| Compound | Case | Functional | Shortest Cr-Cu distance from the solute [Å] | Bader charge of the Cr solute [e] | Hirshfeld magnetic moment of the chromium solute [μB] | V_Vor(Cr solute) [Å^3] |
|---|---|---|---|---|---|---|
| Cr at the Σ5 (210)[001] symmetric tilt grain boundary in fcc Cu | most stable site, one solute atom per 0.86 nm² | r²SCAN | 2.65 | 0.77 | 3.69 | 14.1 |